Simulation summary

r²SCAN predicts that CaMg2S3 (space group No. 164) has an incompressibility of 73 GPa.